Simulation summary

Within OFR2, WPtCu intermetallic [I4mm] is found to have a reflectivity at 589 nm of 50.85 %, a refractive index at 589 nm of 3.387, an absorption index k at 589 nm of 2.885, a refractive index at 193 nm of 1.451 and an absorption index k at 193 nm of 2.429.
EuAgAl3 [I4mm] was studied in HSE, where its shear sound speed (polycrystalline) equals 2.671 km s⁻¹ and its θ<sub>D</sub> from elastic constants equals 317.9 K.